[r2SCAN meta-GGA] Ce3Ga (Pm-3m): logarithmic derivative of the magnetic moment with respect to volume = 1.88, B = 41.9 GPa
[r2SCAN+rVV10 shifted to the HSE06 gap] Na₅SbS₄Cl₂ (Amm2, orthorhombic): long-wavelength index of refraction = 1.86, high-frequency dielectric constant = 3.47, real part of the complex refractive index at 589 nm = 1.93, optical anisotropy Δn in the long-wavelength limit = 0.038, 589 nm birefringence = 0.048, Abbe number (ν_d) = 18
[r2SCAN meta-GGA] Ag₃Te₂ (Ibam, orthorhombic): ε_2 at 0.5 eV excluding the intraband (Drude) term = 44, ε_2 at 0.75 eV excluding the intraband (Drude) term = 19, ε_2 at 1 eV excluding the intraband (Drude) term = 6.3, ε_2 at 1.25 eV excluding the intraband (Drude) term = 4.3, ε_2 at 1.5 eV excluding the intraband (Drude) term = 4.0, ε_2 at 2 eV excluding the intraband (Drude) term = 2.5
[r2SCAN meta-GGA] AlTaTiC (P6̄m2, hexagonal): average net Bader charge per Ti atom = 1.44 e, average net Bader charge per Ta atom = 1.07 e, average net Bader charge per Al atom = -0.51 e, average net Bader charge per C atom = -2.00 e
[HSE06 hybrid DFT] Pu₃InCs₂O₁₂ (R3̄m, rhombohedral): computed minimum direct band gap = 2.07 eV
[r2SCAN meta-GGA] AmK₄F₁₀ (C2/m, monoclinic): formation energy from the elements = -2.9 eV/atom
[r2SCAN meta-GGA] Sn₂Pd₄ScY (R3̄m, rhombohedral): reflectivity for light of wavelength 450 nm = 32 %, reflectivity for light of wavelength 550 nm = 44 %, reflectivity for light of wavelength 633 nm = 54 %, reflectivity for light of wavelength 650 nm = 56 %
[r2SCAN meta-GGA] Sr3Ce2PaN6 (C2/m): V/N = 17 Å³ per atom